First-principles data

Ba3Pd3Zn2 (Cmcm) by r²SCAN → ρλ product along the least favorable axis 44.9 ×10⁻¹⁶ Ω m²
intermetallic LuRhAl (Pnma) by r²SCAN → ρλ product along the least favorable axis 49.5 ×10⁻¹⁶ Ω m²
intermetallic TiNiPd3 (C2/m) by r²SCAN → ρλ product along the least favorable axis 22.3 ×10⁻¹⁶ Ω m²
intermetallic CaMg5Pd6 (P2/m) by r²SCAN → ρλ product along the least favorable axis 15.3 ×10⁻¹⁶ Ω m²
intermetallic PdAu3Bi4 (Pmm2) by r²SCAN → ρλ product along the least favorable axis 16.8 ×10⁻¹⁶ Ω m²
FeCo3Ir (C2/m) by r²SCAN → ρλ product along the least favorable axis 10.2 ×10⁻¹⁶ Ω m², spin polarisation of the current 38 %
CuTe2Se2 (C2/c) by r2SCAN+rVV10 → ρλ product along the least favorable axis 51.1 ×10⁻¹⁶ Ω m²
MnAuAl (P63/mmc) by r²SCAN → ρλ product along the least favorable axis 27.3 ×10⁻¹⁶ Ω m²